DFT results

Formula & Symmetry & Method & Electronic DOS in a window of about ±0.4 eV centered on the Fermi energy [states/eV per atom] & Mixing energy relative to Hf$_3$SSe$_3$Te$_2$ and Zr$_3$SSe$_3$Te$_2$ in the Cm structure [meV/atom] \\
\hline
HfZr$_2$SSe$_3$Te$_2$ & Cm, no. 8 & rev-vdW-DF2 & 0.210 & -3.844 \\